{"formula": "Sr2P2S6", "sg": "P21/c", "case": "As on S's site, site 4e at 0.28 0.69 0.96, in the growth that favours it most", "xc": "r²SCAN with HSE06 band edges", "formation energy for EF in the middle of the band gap [eV]": 1.37}